We ran DFT-r2SCAN on V3WRu2 intermetallic (P4/mmm) and found that its real part of the dielectric function at 633 nm is 6.8 and its imaginary relative permittivity (2nk) at 633 nm is 33. When lanthanum platinum telluride (La4PtTe3) (Cmmm) is calculated with r2SCAN+rVV10, the nearest-neighbour bond length d(La–Pt) is 2.95 angstrom and the nearest-neighbour bond length d(La–Te) is 3.18 angstrom. When calcium tin telluride (Ca3SnTe4) (P4/mmm) is calculated with r2SCAN+rVV10, the C11 is 78.8 GPa, the C12 is 38.7 GPa, the C13 is 12.0 GPa, the C33 is 103 GPa, the C44 is 17.4 GPa and the C66 is 47.1 GPa. We ran DFT-r2SCAN on Y5NS4 (I4/mmm) and found that its 450 nm reflectance is 11 %, its 550 nm reflectance is 64 %, its 633 nm reflectance is 74 % and its 650 nm reflectance is 75 %.